Computed values

DFT-LDA predicts that PbZrO3 (space group Amm2) (+1% biaxial strain in the (010) plane) has an energy relative to the unstrained cell of 1.978 meV/atom and a mean in-plane stress, positive in tension of 2.225 GPa.

EAM (force field) predicts that Ni2AgCu3 (space group Pm) (+1.2% biaxial strain in the (001) plane) has a volume of 12.9 Å³/atom.

DFT (PBEsol) gives orthorhombic tridymite (SiO2) (space group C2221) (remark: doubtful) a hole mass (harmonic mean over directions) of 2.388 m_e.

DFT (PBE) gives TaSiC2 (space group P-4m2) a lowest optical phonon at the zone centre (negative if imaginary) of 192.5 cm⁻¹.

r2SCAN meta-GGA predicts that monoclinic sodium hydroxide (under uniaxial strain of -1.5% in the [010] direction) has a theoretical band gap of 3.69 eV.

DFT (PBE) gives calcium manganese nitride (CaMnN2) (space group P63/mmc, No. 194) (ISPIN = 1) a density of states within about 0.4 eV of the Fermi level of 0.991 states/eV per atom.

DFT (PBE) predicts that hafnium tungsten oxide (HfWO5) (space group Pm, No. 6) ((100) plane strained biaxially by +1.5%) has a longest distance from O to its first shell of neighbours of 2.152 Å and a strain normal to the (100) plane of -0.924 %.

DFT-LDA gives Zr5CO4 (space group R-3m) (at 6 GPa) a density of states within about 0.2 eV of the Fermi level of 0.351 states/eV per atom.